First-principles data

| compound | space group | functional | remark | ΔH_mix relative to InSb2Te4 (R-3m) and InSb2Se4 (R-3m) [meV/atom] |
|---|---|---|---|---|
| monoclinic In2Sb4TeSe7 | Pm | MS1 | doubtful: it includes the strain energy of another functional's geometry | -3.597 |